crystal; case; theory; remark; nuclear quadrupole interaction constant C_Q(¹¹⁵In) [MHz]
low-density a-InGaZnO4 (ρ = 4.75 g/cm³); "In atom (bonded to 4 O; 3.58 Å from the defect) at interstitial H (charge -1; as H on metal; nearest metals Zn at 1.7 Å, In at 1.9 Å, In at 3.4 Å, Zn at 3.5 Å and Ga at 3.5 Å)"; HSE06 on r2SCAN geometries; "such values missed their lab check, which had only other elements; a learned potential made the glass; usually not the lowest form at this charge; includes a lasting rearrangement of the glass"; -322